crystal & case & theory & remark & result \\
\hline
amorphous InGaZnO4 generated with a cooling rate of 3 K/ps & O atom (bonded to 3 Ga at 1.83 to 1.96 Å), defect-free, quenched sample 7 & r²SCAN & such values missed their lab check; a learned potential made the glass; the sign means little, as η is near 1 & electric quadrupole coupling constant C_Q of the O-17 nucleus -2.89 MHz; electric-field-gradient (EFG) asymmetry η 0.96 \\
Hf0.5Zr0.5O2:La,Al (P21/c monoclinic), La on 6.25% and Al on 6.25% of cation sites, compensating vacancies on 3.12% of O sites & stress-free, one quasi-random Hf14Zr14La2Al2O62 cell & r2SCAN+rVV10 & not checked against measurements & one third of the trace of the optical dielectric tensor 4.61 \\
Si–C bond cleavage in the SiC or SiCO cluster model Si(CH2SiH3)2(OH)-CH2SiH3 by HF2⁻ in aqueous solution & 3 further explicit waters, etchant at 1 mol/L, associative path & ωB97M-V/C-PCM//B3LYP-D4 & this method missed its lab check & free energy of activation ΔG_act (25 °C, max. rise from reactants or any prior minimum) 148.7 kJ mol⁻¹; common logarithm of the transition-state theory (TST) rate per bond per second in 1 molar etchant at 25 °C -13.3 \\
clean Mo(110) & surface Mo atom (bonded to 10 Mo, and to S of the adsorbate; 0.1 Å above the adsorbate-free surface's top heavy atom; one of 2 alike) beside intact adsorbed EtSH, coverage 0.89 per nm² & r2SCAN on r2SCAN+rVV10 geometries & at best metastable, as a reacted form is lower & atoms-in-molecules (AIM) charge on Mo in the ground state 0.12 e; Bader charge on Mo in the core-hole state, including the charge of the hole -0.32 e \\